amorphous Si<sub>3</sub>N<sub>4</sub> with NH<sub>2</sub> and NH surface densities of 4.3 and 4.3 nm⁻², respectively, N atom (in a molecule with no bond to the surface; bonded to 2 C and Si; accepting an H bond from N) of intact adsorbed SiMe3(NMe2), surface concentration Γ = 0.86 nm⁻²; r2SCAN on r2SCAN+rVV10 geometries (remark: one small patch, and a learned potential made the glass; the surface is metastable, as it has a lower form); Bader charge of N (ground state) -1.52 e; Bader charge of N (with the core hole, counting its charge) -1.32 e; adsorbate's gain of Bader electrons with the core hole (which overstates the charge transfer) 0.07
(10-10)-oriented AlN whose outermost Al atoms each carry one NH<sub>2</sub> and whose outermost N atoms each carry one H, surface N atom (bonded to H and Al, and to Ta of the adsorbate; accepting an H bond from N, donating an H bond to N; level with the adsorbate-free surface's top heavy atom) beside the adsorbed product of the step N-H* + N-Ta(NH2)4* → (N)2Ta(NH2)3* + NH3 (earlier: TaCl5 binds at N-H and loses Cl as HCl, then NH3 replaces the grafted group's Cl with NH2, releasing HCl (four times)), surface concentration Γ = 1.08 nm⁻²; r2SCAN on r2SCAN+rVV10 geometries (remark: one NH2 had gained or lost an atom beforehand, which the equation doesn't show; the product may have lower forms); Bader charge of N (ground state) -1.72 e; Bader charge of N (with the core hole, counting its charge) -1.43 e
bare cubic TaN(100), distorted, N atom (bonded to 2 C and Si) of intact adsorbed SiH(NMe2)3, coverage 0.65 per nm²; r2SCAN on r2SCAN+rVV10 geometries (remark: the thin slab distorts; the surface is metastable, as it has a lower form); Bader charge of N (ground state) -1.53 e